First-principles data

When ScAl3N4 in Cm is calculated with PBEsol, the average electron effective mass is 0.31 m₀. We ran PBEsol on tetragonal SrCaHf$_{2}$O$_{6}$ in P4/mmm and found that its average electron effective mass is 0.48 m₀. When monoclinic Ti$_{3}$SiO$_{8}$ in C2/m (on the lattice of Ge3SiO8) is calculated with r2SCAN, the average electron effective mass is 0.87 m₀. When tetragonal LuNbO$_{4}$ in P$\bar{4}$m2 is calculated with r2SCAN (remark: doubtful), the average electron effective mass is 0.67 m₀.